First-principles data

Compound  Symmetry  Theory  ΔE(f → empty bands) in the Hubbard-I limit [eV]
SnNiCe  Pnma, no. 62  PBEsol  1.5
NiPuSi3  I4mm, no. 107  PBEsol  1.8
CeLi2P2  P-3m1, no. 164  PBEsol  0.7